Calculated properties

crystal	space group	case	method	result	experiment
BAsO3	R3c	-	r²SCAN	density 3.22 g/cm³; energy above competing phases 68 meV/atom; cohesive energy 5.35 eV/atom	-
Ba2Hg	I4/mmm	-	r2SCAN+rVV10	density 5.94 g/cm³; energy above competing phases -35 meV/atom; cohesive energy 2.17 eV/atom; states at Fermi level 1.00 per eV per atom	-
KY2CuS4	Cmcm	-	r²SCAN	density 3.73 g/cm³; energy above competing phases -23 meV/atom; cohesive energy 5.03 eV/atom	-
Na3Y2Rh9O18	C2/m	-	r²SCAN	density 6.44 g/cm³; energy above competing phases 46 meV/atom; cohesive energy 5.00 eV/atom	-
Ca3Au4	R-3	-	r²SCAN	density 9.29 g/cm³; energy above competing phases 2 meV/atom; cohesive energy 3.67 eV/atom; states at Fermi level 0.37 per eV per atom	-
KMgRhF6	F-43m	treated as non-magnetic	rev-vdW-DF2	density 3.67 g/cm³	-
CsSnBr2Cl	P4/mmm	-	r2SCAN+rVV10	density 4.03 g/cm³; energy above competing phases 14 meV/atom; cohesive energy 3.17 eV/atom	-
Mg3Pd4Ga	Im-3m	-	PBEsol	density 7.83 g/cm³; states at Fermi level 0.39 per eV per atom	-
tetragonal ThAs2	-	-	r2SCAN+rVV10	density 8.83 g/cm³; energy above competing phases 13 meV/atom; cohesive energy 5.41 eV/atom; states at Fermi level 0.30 per eV per atom	-
B2 MgTl	Pm-3m	-	r2SCAN+rVV10	density 8.08 g/cm³; energy above competing phases 9 meV/atom; cohesive energy 2.12 eV/atom; states at Fermi level 0.33 per eV per atom	-
CuHgSeCl	Pbam	-	r2SCAN+D4	density 6.67 g/cm³; energy above competing phases 10 meV/atom	CuHgSeCl (orthorhombic): density 6.67 g/cm³ (X-ray density from lattice parameters, X-ray diffraction)
PdP2Br6	R-3	-	rev-vdW-DF2	density 4.16 g/cm³; energy above competing phases 117 meV/atom	-
AuGaSiSe4	I-4	-	r²SCAN	density 5.80 g/cm³; cohesive energy 3.45 eV/atom	-
MgBeIn2Te5	P3m1	-	r²SCAN	density 5.15 g/cm³; energy above competing phases 75 meV/atom; cohesive energy 2.93 eV/atom	-
wollastonite-1A (CaSiO3)	-	-	r²SCAN	density 2.91 g/cm³; energy above competing phases -28 meV/atom; cohesive energy 6.33 eV/atom	density 2.92 g/cm³ (β (wollastonite))
NaCa4Be5Si5	P-6m2	-	PBEsol	density 2.20 g/cm³; states at Fermi level 0.27 per eV per atom	-
TlY2Te6	I4/mmm	-	r2SCAN+rVV10	density 6.72 g/cm³; energy above competing phases 58 meV/atom; cohesive energy 3.85 eV/atom; states at Fermi level 0.17 per eV per atom	-
ScRhPd2H2	I4/mmm	-	r²SCAN	density 8.97 g/cm³; energy above competing phases 37 meV/atom; cohesive energy 4.27 eV/atom; states at Fermi level 0.11 per eV per atom	-
C14 Laves phase KAu2	P6_3/mmc	-	r²SCAN	density 10.51 g/cm³; energy above competing phases -1 meV/atom; cohesive energy 2.90 eV/atom; states at Fermi level 0.23 per eV per atom	-
ordered Na0.5Li0.5NbO3	R3	-	r2SCAN+rVV10	density 4.59 g/cm³; energy above competing phases 18 meV/atom; cohesive energy 6.13 eV/atom	-
SrAl2O(BO3)2	R32	-	r²SCAN	density 2.73 g/cm³; energy above competing phases 22 meV/atom; cohesive energy 6.50 eV/atom	-
CoNiSb2	P-3m1	-	r²SCAN	density 8.92 g/cm³; energy above competing phases 39 meV/atom; cohesive energy 3.73 eV/atom; states at Fermi level 0.55 per eV per atom	-
Cs4HgTeF4	P3m1	-	rev-vdW-DF2	density 5.33 g/cm³; energy above competing phases 31 meV/atom; states at Fermi level 0.00 per eV per atom	-
ordered Zr0.5Ti0.5SeS2	Pm	-	r2SCAN+rVV10	density 4.27 g/cm³; energy above competing phases 44 meV/atom; cohesive energy 4.79 eV/atom	-